Calculated properties

formula  case  functional  remark  result
clean (110) surface of molybdenum  inhibitor layer of benzoic acid (bound by PhCOOH → C7H5O2* + ½ H2), lateral cell area: 1.54 nm²  r²SCAN+rVV10  this method missed its lab check on layers' densities and losses  stepwise reaction energy per added molecule for a coverage increase from 0 to 0.7 molecules/nm² -4.79 eV; stepwise reaction energy per added molecule for a coverage increase from 0.7 to 1.3 molecules/nm² -4.57 eV; stepwise reaction energy per added molecule for a coverage increase from 1.3 to 2 molecules/nm² -4.78 eV; stepwise reaction energy per added molecule for a coverage increase from 2 to 2.6 molecules/nm² -1.82 eV
clean (0001) surface of ruthenium  inhibitor layer of chlorotrimethylsilane (bound by SiMe3Cl → SiC3H8Cl* + ½ H2), lateral cell area: 1.57 nm²  rev-vdW-DF2//r²SCAN+rVV10  r2SCAN+rVV10 missed its lab check on layers' densities and losses; a denser layer of further products may form; a molecule has in effect broken; another form might fill its gaps  stepwise reaction energy per added molecule for a coverage increase from 0.6 to 1.9 molecules/nm² -1.09 eV
methylated amorphous SiO2 with 2.8 Si-CH3/nm² and 1.4 OH/nm² (model of SiOCH)  inhibitor layer of octylphosphonic acid (bound by OctPO3H2 + OH* → PC8H18O3* + H2O), lateral cell area: 1.45 nm²  rev-vdW-DF2//r²SCAN+rVV10  r2SCAN+rVV10 missed its lab check on layers' densities and losses; another form might fill its gaps; one patch of a glass that a learned potential made; the slab may have a lower form  stepwise reaction energy per added molecule for a coverage increase from 0 to 0.7 molecules/nm² -0.60 eV; stepwise reaction energy per added molecule for a coverage increase from 0.7 to 1.4 molecules/nm² 0.23 eV
clean (111) surface of copper  inhibitor layer of trimethoxy(phenyl)silane (bound by SiPh(OMe)3 → SiC9H13O3* + ½ H2), lateral cell area: 1.48 nm²  optB88-vdW//r²SCAN+rVV10  r2SCAN+rVV10 missed its lab check on layers' densities and losses; the full layer is unfavourable at 200 °C and 100 Pa; this layer may not form  stepwise reaction energy per added molecule for a coverage increase from 1.3 to 2 molecules/nm² -0.19 eV; stepwise reaction energy per added molecule for a coverage increase from 2 to 2.7 molecules/nm² 0.25 eV
clean TiN(100) surface  inhibitor layer of hexanethiol (bound by HexSH → C6H13S* + ½ H2), lateral cell area: 1.78 nm²  RPBE//r²SCAN+rVV10  r2SCAN+rVV10 missed its lab check on layers' densities and losses  stepwise reaction energy per added molecule for a coverage increase from 3.9 to 4.5 molecules/nm² 0.60 eV; stepwise reaction energy per added molecule for a coverage increase from 4.5 to 5 molecules/nm² 0.06 eV; stepwise reaction energy per added molecule for a coverage increase from 5 to 5.6 molecules/nm² 1.52 eV
bare monoclinic HfO2(001)  ordered monolayer of the carboxylic acid C3H6O2 (R-COOH → RCOO* + H*, R = ethyl, H* on a surface anion)  rev-vdW-DF2  not checked against measurements; a small difference, which magnifies errors; at one density or more, includes a rearrangement of the surface  incremental reaction energy per added molecule (2.53 → 3.79 nm⁻², negative if exothermic) -1.8 eV
pristine (110) facet of W  ordered monolayer of the carboxylic acid C13H10O2 (R-COOH → RCOO* + ½ H2, R = biphenyl-4-yl)  BEEF-vdW on rev-vdW-DF2 geometries  not checked against measurements; a small difference, which magnifies errors  incremental reaction energy per added molecule (4.04 → 4.72 nm⁻², negative if exothermic) -2.1 eV
pristine (0001) facet of Co  ordered monolayer of the carboxylic acid C3H6O2 (R-COOH → RCOO* + ½ H2, R = ethyl)  rev-vdW-DF2  not checked against measurements; a small difference, which magnifies errors  incremental reaction energy per added molecule (3.81 → 4.76 nm⁻², negative if exothermic) -1.4 eV; incremental reaction energy per added molecule (4.76 → 5.44 nm⁻², negative if exothermic) -0.5 eV
pristine Cu2O(111)  ordered monolayer of the phosphonic acid C6H6F9O3P (R-PO(OH)2 → RPO3H* + H*, R = 1H,1H,2H,2H-perfluorohexyl, H* on a surface anion)  BEEF-vdW on rev-vdW-DF2 geometries  not checked against measurements; a non-stoichiometric surface may be more stable; a small difference, which magnifies errors; at one density or more, includes a rearrangement of the surface; at one density or more, a proton has passed between the heads, so the equation gives their average form  incremental reaction energy per added molecule (2.15 → 3.23 nm⁻², negative if exothermic) -2.8 eV
pristine (111) facet of Au  ordered monolayer of the phosphonic acid C8H19O3P (R-PO(OH)2 → RPO3* + H2, R = octyl)  optB88-vdW on rev-vdW-DF2 geometries  not checked against measurements; without the herringbone reconstruction; a small difference, which magnifies errors  incremental reaction energy per added molecule (3.43 → 3.92 nm⁻², negative if exothermic) 0.1 eV; incremental reaction energy per added molecule (3.92 → 4.58 nm⁻², negative if exothermic) 0.4 eV
a-Al2O3 (7.2 OH/nm²)  inhibitor layer of ethanethiol (bound by EtSH + OH* → C2H5S* + H2O), lateral cell area: 1.11 nm²  ωB97M-V//r²SCAN+rVV10  r2SCAN+rVV10 missed its lab check on layers' densities and losses; one patch of a glass that a learned potential made; the slab has a lower form  stepwise reaction energy per added molecule for a coverage increase from 0 to 0.9 molecules/nm² 0.17 eV; stepwise reaction energy per added molecule for a coverage increase from 0.9 to 1.8 molecules/nm² 0.18 eV; stepwise reaction energy per added molecule for a coverage increase from 1.8 to 2.7 molecules/nm² 0.04 eV; stepwise reaction energy per added molecule for a coverage increase from 2.7 to 3.6 molecules/nm² 0.10 eV